Crystal; Space group; System; Method; Zero-phonon transition energy for electron capture by the q = +2 defect [eV]; Reorganization energy for electron capture by the q = +2 defect [eV]; Mean phonon energy E_ph for capture of an electron by the +2 charge state [meV]; Lower bound to the Huang-Rhys S factor for electron capture at a centre in charge state +2; Classical activation energy for non-radiative electron capture by a centre of charge +2 [eV]; PL band maximum ħω_max for radiative capture of a CBM electron in charge state +2 [eV]
luzonite Ga3AlAs4; P-43m; Sb on Ga's site, an ordered alloy; HSE06; 0.85; 0.20; 28; 7.1; 0.55; 0.65